Calculated properties

According to r2SCAN, K3Nb3O6(BO3)2 in P-62m has a calculated density of 3.85 g/cc, a signed distance to the hull of all other phases (positive above) of -10 meV/atom and a cohesive energy per atom of 6.16 eV atom⁻¹. According to rev-vdW-DF2, Ge2As in R-3m, #166 has a total magnetic moment per atom of 0.00 μB per atom. According to r2SCAN, CsNbO3 in P4mm has a calculated density of 5.03 g/cc, a signed distance to the hull of all other phases (positive above) of 54 meV/atom and a cohesive energy per atom of 5.81 eV atom⁻¹. At the r2SCAN level, K2Ba2W3O12 in P1, #1 shows a volume per atom of 20.6 Å^3/atom.